First-principles data

PBEsol predicts that a neutral O interstitial in MgRh2Al in Fm-3m (32-atom cell) has a DOS near EF (about ±0.4 eV) of 0.294 states/eV per atom.
r²SCAN+SOC predicts that Ti incorporated on the vanadium sublattice (Ti(V)) in tetragonal Al6VNb in P4/mmm (1 in 4) has a DOS near EF (about ±0.4 eV) of 0.235 states/eV per atom.